Simulation summary

Calculations on CaBi₂Te₄ (R-3m, no. 166) with r2SCAN+rVV10 yield a density ρ of 6.67 g cm⁻³, an energy above the convex hull of competing phases of 23 meV/atom and a cohesion energy of 3.19 eV per atom. Calculations on Ba2AsO (I4/m) with HSE06 hybrid DFT yield a calculated energy band gap of 1.14 eV.